First-principles data

According to DFT-HSE06, a neutral nitrogen vacancy defect (Vac_N) (site 1 of 8) in yttrium scandium indium nitride YSc6InN8 in R3m (48-atom supercell, referenced to the pure elements) (remark: doubtful: it includes the strain energy of another functional's geometry) has a formation energy of 3.73 eV.

According to PET-OMAD-S (machine-learned potential), a neutral indium vacancy defect (Vac_In) (site 1 of 5) in In5GaPSb5 in Cm (36-atom supercell, referenced to the pure elements) has a formation energy of 1.89 eV.

According to DFT-r2SCAN, a neutral indium-on-scandium antisite defect (In_Sc) (site 1 of 3) in scandium indium nitride Sc2InN3 in P2/m (24-atom supercell, referenced to the pure elements) has a formation energy of 4.49 eV.

At the r²SCAN+D3(BJ)-ATM level, a neutral Nb vacancy (site 2 of 2) in TaNb2VN4 in P3m1 (32-atom cell, from the pure elements) shows a formation energy of 4.07 eV.

At the DFT-HSE06 level, a neutral iron vacancy defect (Vac_Fe) in barium iron fluoride BaFe2F8 in C2 (33-atom supercell, referenced to the pure elements) (remark: doubtful: it includes the strain energy of another functional's geometry) shows a formation energy of 12.87 eV.

According to DFT-r2SCAN, a neutral potassium vacancy defect (Vac_K) (6-fold site) in K3TcC4N4O2 in P-1 (28-atom supercell, referenced to the pure elements) has a formation energy of 5.51 eV.

According to DFT-PBEsol, a neutral silicon vacancy defect (Vac_Si) (4-fold site) in yttrium nickel aluminum silicide Y2Ni4AlSi3 in P-4m2 (30-atom supercell, referenced to the pure elements) has a formation energy of 3.61 eV.

At the r²SCAN+SOC level, a neutral molybdenum-on-tantalum antisite defect (Mo_Ta) (next to 8 W) in intermetallic Ta3W3Mo2 in P-1 (32-atom supercell, referenced to the pure elements) (remark: doubtful: it includes the strain energy of another functional's geometry) shows a formation energy of 0.19 eV.

At the DFT (LDA) level, the neutral cesium self-interstitial (Cs_i) in intermetallic CsKIn2Pb2 in P4mm (24-atom supercell, referenced to the pure elements) (remark: doubtful: it includes the strain energy of another functional's geometry) shows a formation energy of 0.13 eV.

At the DFT-PBEsol level, a neutral tungsten-on-arsenic antisite defect (W_As) (next to 1 Mo and 3 W) in tantalum tungsten molybdenum arsenide TaW2MoAs6 in Cm (30-atom supercell, referenced to the pure elements) shows a formation energy of 3.18 eV.

According to r²SCAN+rVV10, a neutral nickel vacancy defect (Va_Ni) (next to 2 Ni, 4 V and 6 Zr) in intermetallic ZrVNi in Amm2 (36-atom supercell, referenced to the pure elements) has a formation energy of 3.09 eV.

At the PET-OMat-S (machine-learned potential) level, a neutral Al-on-P antisite (next to 4 Al) in In2Al3P2As3 in Cm (30-atom cell, from the pure elements) shows a formation energy of 3.45 eV.

According to DFT-PBEsol, a neutral silicon vacancy defect (Vac_Si) (site 1 of 3) in lanthanum iridium palladium silicide La2Ir3PdSi4 in P-4m2 (30-atom supercell, referenced to the pure elements) has a formation energy of 2.74 eV.

According to DFT-PBEsol, a neutral Sb vacancy in AgSnSb in F-43m (24-atom cell, from the pure elements) has a formation energy of 0.84 eV.

At the SevenNet-0 (machine-learned potential) level, a neutral germanium vacancy defect (Vac_Ge) (site 4 of 4) in Ge3Si2 in I-4m2 (30-atom supercell, Ge-rich conditions) shows a formation energy of 2.27 eV.

At the PET-OMat-S (machine-learned potential) level, a neutral calcium vacancy defect (Vac_Ca) in intermetallic Ba3Ca in Fm-3m (32-atom supercell, Ba-rich conditions) shows a formation energy of 0.87 eV.

According to SevenNet-l3i5 (machine-learned potential), a neutral indium vacancy defect (Vac_In) in scandium indium aluminum nitride Sc2InAlN4 in P4/mmm (32-atom supercell, referenced to the pure elements) has a formation energy of 2.42 eV.

According to MACE-MPA-0 (machine-learned potential), a neutral magnesium vacancy defect (Vac_Mg) in barium strontium magnesium oxide Ba2SrMgO in P4/mmm (30-atom supercell, referenced to the pure elements) has a formation energy of 0.50 eV.

At the MACE-MPA-0+D3(BJ) (machine-learned potential) level, a neutral arsenic vacancy defect (Vac_As) (next to 1 Al and 3 Ga) in Ga2Al2As3Sb in P3m1 (32-atom supercell, referenced to the pure elements) shows a formation energy of 3.03 eV.

At the DFT-r2SCAN level, a neutral potassium vacancy defect (Vac_K) in potassium cadmium nitride K2CdN12 in C2/m (45-atom supercell, referenced to the pure elements) (remark: doubtful: it includes the strain energy of another functional's geometry) shows a formation energy of 4.52 eV.

According to rMS-RPBEl, a neutral ruthenium vacancy defect (Vac_Ru) (next to 8 Al, 2 Co and 4 Ru) in intermetallic NbRu3Co2Al4 in P4mm (40-atom supercell, referenced to the pure elements) (remark: doubtful: it includes the strain energy of another functional's geometry) has a formation energy of 1.82 eV.

At the SevenNet-l3i5+D3(BJ) (machine-learned potential) level, a neutral magnesium-on-zinc antisite defect (Mg_Zn) (site 2 of 2) in magnesium mercury zinc sulfide MgHg2Zn2S5 in R3m (30-atom supercell, referenced to the pure elements) shows a formation energy of -1.30 eV.

At the DFT-PBEsol level, a neutral zirconium vacancy defect (Vac_Zr) in zirconium chromium silicide Zr2Cr3Si in P63/mmc (36-atom supercell, referenced to the pure elements) shows a formation energy of 3.88 eV.

According to SevenNet-0 (machine-learned potential), a neutral Ag vacancy in Sr2PdAg in P21/m (32-atom cell, from the pure elements) has a formation energy of 0.45 eV.

At the r²SCAN+SOC level, a neutral Sn interstitial in Sn3Si4 in C2/m (42-atom cell, Si-rich) (remark: doubtful: it includes the strain energy of another functional's geometry) shows a formation energy of 3.10 eV.

At the r²SCAN+rVV10 level, a neutral tin vacancy defect (Vac_Sn) in intermetallic Rb4Zn2PbSn in Amm2 (32-atom supercell, referenced to the pure elements) shows a formation energy of 2.20 eV.

At the SevenNet-0+D3(BJ) (machine-learned potential) level, a neutral selenium vacancy defect (Vac_Se) (site 5 of 7) in Hf3Sn2S3Se7 in P3m1 (45-atom supercell, referenced to the pure elements) shows a formation energy of 1.07 eV.

At the r²SCAN+D3(BJ)-ATM level, a neutral H interstitial in Ca4Sb2S in I-42d (28-atom cell, from the pure elements) shows a formation energy of 0.51 eV.

At the DFT (LDA) level, a neutral selenium vacancy defect (Vac_Se) (site 2 of 2) in Zn4Se3Te in Amm2 (32-atom supercell, referenced to the pure elements) (remark: doubtful: it includes the strain energy of another functional's geometry) shows a formation energy of 3.77 eV.

At the MACE-MPA-0 (machine-learned potential) level, a neutral Al vacancy (site 2 of 10) in AgAl5 in P3m1 (48-atom cell, Al-rich) shows a formation energy of 0.47 eV.

According to DFT-PBEsol, a neutral platinum vacancy defect (Vac_Pt) (next to 4 Ga and 8 Pt) in intermetallic TaPt6Ga in P4/mmm (32-atom supercell, referenced to the pure elements) has a formation energy of 1.34 eV.

At the SevenNet-0 (machine-learned potential) level, a neutral Ga interstitial in In6GaN7 in Imm2 (28-atom cell, from the pure elements) shows a formation energy of 2.73 eV.